First-principles data

r2SCAN on r2SCAN+rVV10 geometries run on bare Rh(111), C atom (in C8H10O2Ru; bonded to 3 C and Ru; one of 2 alike) of the adsorbed product of the step Ru(dmbd)(CO)3 → Ru(dmbd)(CO)2* + CO* (dmbd = 2,3-dimethylbutadiene), coverage 1.01 per nm² (remark: the product may have lower forms; a charge-transfer final state, so the main line may lie higher) finished: C Bader charge (core-hole state, incl. hole charge) = -1.21 e, Bader electrons gained by the adsorbate upon core-hole creation (overestimates the charge transfer) = 0.84
DFT-r2SCAN run on germanium, defect pair of carbon at a substitutional site and hydrogen at an interstitial site, at the measured lattice, charge -1, atom: C with 1 H at 1.10 Å and 3 Ge at 2.05 Å, part of the defect finished: C Bader charge q (ground state) = -0.93 e
r2SCAN on r2SCAN+rVV10 geometries run on monoclinic HfO2(-111) hydroxylated to 2.3 bridged and 2.3 terminal OH groups/nm², C atom (in C2F3O2; bonded to 2 O and C) of the adsorbed product of the step OH* + CF3COOH → O2CCF3* + H2O, surface coverage 0.76 nm⁻² (remark: the product may have lower forms) finished: ground-state QTAIM charge of C = 1.77 e
r2SCAN on r2SCAN+rVV10 geometries run on gaseous triphenylbismuth (BiPh3), C atom (bonded to H and 2 C; the 3rd highest in binding energy of 3 such; one of 6 alike), isolated molecule finished: ground-state QTAIM charge of C = 0.09 e, C Bader charge (core-hole state, incl. hole charge) = -1.24 e, spread of the C 1s initial-state shifts across like atoms (highest minus lowest) = 0.11 eV
r2SCAN on r2SCAN+rVV10 geometries run on pristine TiN(100), C atom (bonded to 2 H, C and Ga, and to Ti of the surface; one of 2 alike) of intact adsorbed GaEt3, surface coverage 0.86 nm⁻² (remark: the hole is probably overscreened in this small cell) finished: C Bader charge (core-hole state, incl. hole charge) = -1.17 e, Bader electrons gained by the adsorbate upon core-hole creation (overestimates the charge transfer) = 0.39
DFT-r2SCAN run on 4H-carborundum, defect pair of hydrogen at an interstitial site and nitrogen at an interstitial site, 4H structure, charge state 0, at the carbon site coordinated by 4 silicon atoms at 1.88 to 1.90 Å finished: Q_C (Bader, single atom at r = 0.8 Å from the defect centre) = -0.90 e, Q_Si (Bader, single atom at r = 1.6 Å from the defect centre) = 2.83 e, mean Bader charge per atom for 2 Si atoms lying 2.2 Å from the defect center = 2.75 e, mean Bader charge per atom for 2 C atoms lying 2.5 Å from the defect center = -2.72 e, Q_Si (Bader, single atom at r = 2.6 Å from the defect centre) = 2.84 e, mean Bader charge per atom for 2 C atoms lying 3.0 Å from the defect center = -2.73 e
DFT-r2SCAN run on α-aluminium oxide in R-3c, No. 167, defect pair of a substitutional carbon impurity at the aluminum site and an oxygen self-interstitial, charge -3, atom: C with 2 O at 1.25 to 1.28 Å and 1 Al at 1.86 Å, part of the defect finished: C Bader charge q (ground state) = 1.07 e
r2SCAN on r2SCAN+rVV10 geometries run on α-cristobalite SiO2(101) with 4.9 single silanols per nm², C atom (in C2H8NOSi; bonded to 3 H and N; one of 2 alike) of the adsorbed product of the step O-SiH(NMe2)2* + H2O → O-SiH(NMe2)(OH)* + HNMe2 (earlier: SiH(NMe2)3 binds at O-H and loses NMe2 as HNMe2), coverage 0.61 per nm² (remark: the product may have lower forms) finished: ground-state QTAIM charge of C = 0.41 e, C Bader charge (core-hole state, incl. hole charge) = -0.73 e, Bader electrons gained by the adsorbate upon core-hole creation (overestimates the charge transfer) = 0.06